Relaxed structures from a DFT study of an ordered monolayer of the carboxylic acid C5H10O2 (R-COOH → RCOO* + ½ H2, R = butyl) on bare Pd(111)

They can include metastable forms, forms that only their symmetry keeps from distorting, and reference structures, such as a clean host or a free molecule. Many lattices were held, and may come from another functional. Learned potentials proposed many of the starting structures, and made any amorphous part.

A slab (5 C, 9 H, 2 O and 12 Pd atoms), relaxed in rev-vdW-DF2 with the first 6 atoms held:
28
Lattice="-4.1264 2.3824 0 0 -4.7647 0 0 0 36" pbc="T T F"
Pd -2.751 -3.176 1
Pd 0 -3.176 1
Pd -1.375 -0.794 1
Pd -1.375 -3.97 3.246
Pd -2.751 -1.588 3.246
Pd 0 -1.588 3.246
Pd -1.375 -2.389 5.49
Pd -2.738 0.008 5.517
Pd -0.003 -0.025 5.516
Pd -4.101 -0.814 7.719
Pd -1.336 -0.817 7.796
Pd -2.712 1.559 7.812
O -2.707 -2.926 9.895
O -1.57 -0.948 9.869
C -2.256 -1.861 10.434
H -3.62 -1.121 11.842
C -2.635 -1.627 11.885
H -1.473 0.166 12.137
H -2.81 -2.604 12.361
H -0.669 -1.297 12.712
C -1.646 -0.78 12.678
C -2.136 -0.504 14.1
H -3.109 0.019 14.052
H -0.947 -3.475 14.439
H -2.333 -1.462 14.613
C -1.153 0.322 14.923
H -0.19 -0.202 15.033
H -1.539 0.526 15.935

A slab (5 C, 9 H, 2 O and 12 Pd atoms), relaxed in rev-vdW-DF2 with the first 6 atoms held:
28
Lattice="-4.1264 2.3824 0 0 -4.7647 0 0 0 36" pbc="T T F"
Pd -2.751 -3.176 1
Pd 0 -3.176 1
Pd -1.375 -0.794 1
Pd -1.375 -3.97 3.246
Pd -2.751 -1.588 3.246
Pd 0 -1.588 3.246
Pd -0.012 -4.755 5.515
Pd -1.372 -2.38 5.486
Pd -2.744 -0.018 5.515
Pd -2.748 1.587 7.714
Pd -0.005 -3.183 7.786
Pd -1.378 -0.802 7.813
O -0.048 -2.965 9.853
O -1.196 -0.99 9.91
C -0.58 -1.968 10.446
C -0.467 -1.99 11.956
H -1.628 -3.807 12.065
H -3.607 -0.034 12.197
H -0.507 -0.958 12.338
H -2.537 -2.345 12.488
C -1.559 -2.846 12.607
C -1.257 -3.093 14.087
H -0.279 -3.604 14.164
H -2.454 -0.131 14.331
H -1.131 -2.124 14.601
C -2.315 0.85 14.812
H -3.289 1.363 14.808
H -2.035 0.67 15.863

A slab (5 C, 9 H, 2 O and 12 Pd atoms), relaxed in rev-vdW-DF2 with the first 6 atoms held:
28
Lattice="-4.1264 2.3824 0 0 -4.7647 0 0 0 36" pbc="T T F"
Pd -2.751 -3.176 1
Pd 0 -3.176 1
Pd -1.375 -0.794 1
Pd -1.375 -3.97 3.246
Pd -2.751 -1.588 3.246
Pd 0 -1.588 3.246
Pd -1.388 -2.378 5.482
Pd -2.746 0.012 5.516
Pd -0.012 -0.015 5.515
Pd -0.017 -3.166 7.71
Pd -2.768 -3.164 7.795
Pd -1.396 -0.786 7.803
O -2.541 -3.036 9.87
O -1.388 -1.064 9.887
C -1.846 -2.123 10.429
C -1.54 -2.331 11.899
H -1.434 -3.417 12.057
H -0.573 -1.848 12.117
H -3.607 -2.198 12.529
H -2.704 -0.682 12.694
C -2.629 -1.778 12.825
C -2.337 -2.116 14.287
H -2.263 -3.215 14.389
H -1.341 -1.722 14.559
H -0.259 -4.354 15.023
H -3.44 -0.48 15.218
C -3.383 -1.58 15.261
H -3.15 -1.863 16.299

A slab (10 C, 18 H, 4 O and 28 Pd atoms), relaxed in rev-vdW-DF2 with the first 14 atoms held:
60
Lattice="-9.6282 2.3824 0 0 -4.7647 0 0 0 36" pbc="T T F"
Pd -5.502 -3.176 1
Pd -2.751 -3.176 1
Pd 0 -3.176 1
Pd -6.877 -0.794 1
Pd -4.126 -0.794 1
Pd -1.375 -0.794 1
Pd -8.253 1.589 1
Pd -1.375 -3.97 3.246
Pd -8.253 -1.588 3.246
Pd -5.502 -1.588 3.246
Pd -2.751 -1.588 3.246
Pd 0 -1.588 3.246
Pd -6.877 0.795 3.246
Pd -4.126 0.795 3.246
Pd -0.003 -4.757 5.53
Pd -6.875 -2.391 5.466
Pd -4.109 -2.378 5.514
Pd -1.385 -2.404 5.539
Pd -8.259 -0.006 5.483
Pd -5.49 -0.011 5.469
Pd -2.728 -0.02 5.532
Pd -5.524 -3.201 7.704
Pd -6.865 -0.816 7.728
Pd -8.21 1.57 7.735
Pd -2.747 -3.214 7.817
Pd -9.582 -0.818 7.81
Pd -4.138 -0.839 7.776
Pd -1.345 -0.82 7.815
O -4.371 -0.494 9.823
O -3.113 -3.354 9.895
O -1.181 -1.015 9.889
O -9.549 -0.538 9.884
C -3.901 0.546 10.4
C -0.575 -1.982 10.454
H -5.459 -2.168 11.016
H -6.462 1.135 11.005
C -5.719 -3.067 11.604
C -4.455 0.836 11.777
H -8.269 -2.127 12.047
C -0.583 -2.019 11.97
H -7.173 -0.761 12.236
H -0.651 -3.077 12.268
H -2.66 -1.561 12.308
H -4.694 -0.111 12.287
H -1.615 -0.147 12.282
H -9.212 0.703 12.3
H -3.703 -3.385 12.371
C -1.673 -1.189 12.637
C -7.513 -1.69 12.72
C -6.341 -2.646 12.935
H -6.67 1.225 13.498
H -5.571 -2.157 13.563
H -8.008 -1.422 13.668
C -1.566 -1.238 14.163
H -1.521 -2.293 14.493
H -0.605 -0.785 14.473
H -3.687 -0.999 14.613
H -2.781 0.529 14.584
C -2.722 -0.534 14.872
H -2.613 -0.578 15.967

A slab (10 C, 18 H, 4 O and 28 Pd atoms), relaxed in rev-vdW-DF2 with the first 14 atoms held:
60
Lattice="-9.6282 2.3824 0 0 -4.7647 0 0 0 36" pbc="T T F"
Pd -5.502 -3.176 1
Pd -2.751 -3.176 1
Pd 0 -3.176 1
Pd -6.877 -0.794 1
Pd -4.126 -0.794 1
Pd -1.375 -0.794 1
Pd -8.253 1.589 1
Pd -1.375 -3.97 3.246
Pd -8.253 -1.588 3.246
Pd -5.502 -1.588 3.246
Pd -2.751 -1.588 3.246
Pd 0 -1.588 3.246
Pd -6.877 0.795 3.246
Pd -4.126 0.795 3.246
Pd -0.009 -4.745 5.529
Pd -6.863 -2.391 5.489
Pd -4.119 -2.399 5.482
Pd -1.391 -2.387 5.549
Pd -8.262 -0.003 5.476
Pd -5.499 -0.002 5.473
Pd -2.724 -0.01 5.53
Pd -6.886 -0.789 7.727
Pd -4.148 -0.812 7.698
Pd -8.245 1.596 7.716
Pd -5.535 -3.17 7.762
Pd -2.766 -3.168 7.818
Pd -9.607 -0.795 7.81
Pd -1.383 -0.787 7.841
O -5.394 1.304 9.831
O -3.114 -3.421 9.892
O -1.099 -0.937 9.916
O -9.394 -0.413 9.864
C -4.262 -3.669 10.387
C -0.365 -1.831 10.452
H -5.449 -1.281 11.277
H -6.43 0.093 11.764
C -4.303 0.488 11.778
H -3.347 -0.038 11.933
C -0.194 -1.771 11.958
C -5.495 -0.445 11.998
H -1.399 -3.549 12.161
H -8.838 0.178 12.201
H -0.203 -0.716 12.279
H -4.329 -3.445 12.506
H -2.271 -2.054 12.5
C -1.304 -2.568 12.658
H -6.705 -2.767 12.931
C -5.543 -0.987 13.427
H -7.679 -1.402 13.505
C -6.724 -1.932 13.65
H -4.594 -1.51 13.656
H -5.598 -0.144 14.14
C -1.046 -2.763 14.153
H -0.088 -3.296 14.285
H -2.317 0.24 14.363
H -0.918 -1.78 14.642
H -6.726 -2.355 14.668
C -2.162 -3.546 14.846
H -3.119 -3.002 14.804
H -1.929 -3.729 15.907

A slab (10 C, 18 H, 4 O and 28 Pd atoms), relaxed in rev-vdW-DF2 with the first 14 atoms held:
60
Lattice="-6.8773 2.3824 0 1.3755 -7.1471 0 0 0 36" pbc="T T F"
Pd -1.375 -5.558 1
Pd -5.502 -3.176 1
Pd -2.751 -3.176 1
Pd 0 -3.176 1
Pd -4.126 -0.794 1
Pd -1.375 -0.794 1
Pd -5.502 1.589 1
Pd 0 -6.353 3.246
Pd -4.126 -3.97 3.246
Pd -1.375 -3.97 3.246
Pd -5.502 -1.588 3.246
Pd -2.751 -1.588 3.246
Pd 0 -1.588 3.246
Pd -4.126 0.795 3.246
Pd -5.494 -4.752 5.467
Pd -2.744 -4.76 5.516
Pd -0.011 -4.763 5.539
Pd -4.11 -2.369 5.534
Pd -1.371 -2.379 5.486
Pd -5.514 -0.017 5.517
Pd -2.761 0.011 5.484
Pd -1.365 -0.784 7.699
Pd -5.514 1.593 7.732
Pd -1.357 -5.583 7.816
Pd -5.493 -3.195 7.758
Pd -2.758 -3.182 7.785
Pd -0.003 -3.162 7.813
Pd -4.135 -0.798 7.802
O -1.349 -5.919 9.924
O -2.556 -3.185 9.855
O -0.277 -3.012 9.888
O -4.067 -0.613 9.876
C -1.424 -3.134 10.436
C -3.378 0.277 10.47
C -1.432 -3.217 11.951
C -3.314 0.17 11.986
H -3.213 -4.425 12.075
H -0.689 -3.988 12.222
H -5.044 -1.11 12.17
H -2.568 -0.616 12.216
H -3.508 -2.716 12.297
H -1.02 -2.267 12.34
H -1.535 -6.036 12.386
H -5.396 0.6 12.382
C -2.8 -3.521 12.554
C -4.657 -0.185 12.63
C -2.747 -3.716 14.069
C -4.548 -0.343 14.147
H -4.558 -4.924 14.161
H -2.029 -4.523 14.309
H 0.558 -3.981 14.392
H -3.812 -1.134 14.374
H -4.818 -3.21 14.517
H -2.338 -2.808 14.55
H -4.139 0.581 14.59
C -4.118 -4.046 14.658
H 0.257 -2.253 14.653
C -5.884 -0.676 14.81
H -4.062 -4.26 15.737
H -5.773 -0.82 15.896

A slab (5 C, 9 H, 2 O and 16 Pd atoms), relaxed in rev-vdW-DF2 with the first 8 atoms held:
32
Lattice="-5.5019 0 0 0 -4.7647 0 0 0 36" pbc="T T F"
Pd -2.751 -3.176 1
Pd 0 -3.176 1
Pd -4.126 -0.794 1
Pd -1.375 -0.794 1
Pd -4.126 -3.97 3.246
Pd -1.375 -3.97 3.246
Pd -2.751 -1.588 3.246
Pd 0 -1.588 3.246
Pd -4.114 -2.413 5.501
Pd -1.385 -2.381 5.53
Pd -2.75 -0.012 5.5
Pd -0.003 -0.022 5.479
Pd -5.499 -3.212 7.723
Pd -4.143 -0.832 7.733
Pd -2.778 -3.224 7.82
Pd -1.38 -0.849 7.793
O -1.249 -0.484 9.844
O -2.579 -3.398 9.913
C -1.765 -4.236 10.429
H -4.784 -3.465 11.046
H -0.4 -2.102 11.076
C -0.062 -2.976 11.657
C -1.254 -3.941 11.823
H -3.131 -1.825 11.977
H -4.295 -0.538 12.275
H -0.948 -0.114 12.309
H -2.049 -3.475 12.423
C -3.863 -1.452 12.71
C -4.95 -2.498 12.973
H -4.528 -3.354 13.53
H -0.236 -2.07 13.622
H -3.327 -1.17 13.631

A slab (5 C, 9 H, 2 O and 16 Pd atoms), relaxed in rev-vdW-DF2 with the first 8 atoms held:
32
Lattice="2.7509 4.7647 0 -2.7509 4.7647 0 0 0 36" pbc="T T F"
Pd 0 1.589 1
Pd -1.375 3.971 1
Pd 1.376 3.971 1
Pd 0 6.354 1
Pd 0 3.177 3.246
Pd -1.375 5.559 3.246
Pd 1.376 5.559 3.246
Pd 0 7.942 3.246
Pd -1.352 2.391 5.526
Pd -2.737 4.766 5.487
Pd 0.002 4.763 5.505
Pd -1.374 7.136 5.511
Pd 1.423 3.978 7.711
Pd 0.064 1.6 7.824
Pd -1.311 3.987 7.814
Pd 0.056 6.367 7.757
O -0.138 1.214 9.887
O -1.669 4.048 9.884
C -2.533 4.85 10.377
H 1.167 4.388 11.337
H -0.049 7.09 11.354
C 2.235 4.411 11.631
C -0.094 7.818 12.184
H 2.32 5.213 12.384
H 0.932 7.878 12.588
H 0.678 2.495 12.825
H -0.576 5.205 12.982
C -1.056 7.312 13.26
C -0.653 5.941 13.8
H 1.636 3.276 14.09
H 0.331 5.983 14.298
H -1.381 5.557 14.533

A slab (5 C, 9 H, 2 O and 16 Pd atoms), relaxed in rev-vdW-DF2 with the first 8 atoms held:
32
Lattice="-5.5019 0 0 0 -4.7647 0 0 0 36" pbc="T T F"
Pd -2.751 -3.176 1
Pd 0 -3.176 1
Pd -4.126 -0.794 1
Pd -1.375 -0.794 1
Pd -4.126 -3.97 3.246
Pd -1.375 -3.97 3.246
Pd -2.751 -1.588 3.246
Pd 0 -1.588 3.246
Pd -4.123 -2.425 5.525
Pd -1.373 -2.419 5.479
Pd -5.492 -0.023 5.497
Pd -2.753 -0.019 5.504
Pd -1.366 -0.874 7.698
Pd -5.491 -3.276 7.795
Pd -2.739 -3.269 7.821
Pd -4.116 -0.884 7.751
O -0.21 -2.995 9.855
O -2.491 -2.927 9.89
C -1.333 -2.668 10.37
H -5 -0.763 11.16
H -2.001 -1.022 11.509
C -1.291 -1.857 11.655
C -5.402 -1.337 12.016
H -4.713 -2.186 12.16
H -1.721 -2.473 12.468
H -3.572 -4.179 12.748
H -0.6 -4.363 13.092
C -5.417 -0.45 13.26
C -4.025 -4.69 13.615
H -3.352 -0.751 13.903
H -0.333 -1.012 14.117
H -4.058 -3.976 14.454
